Simulation summary

crystal	symmetry	case	theory	elastic strain energy [meV per atom]	average in-plane stress (σ_xx + σ_yy)/2 (tensile > 0) [GPa]
Au₅Sn	R32, no. 155	-0.75% biaxial strain in the (0001) plane	PET-OMAD-S (machine-learned potential)	0.299	-0.413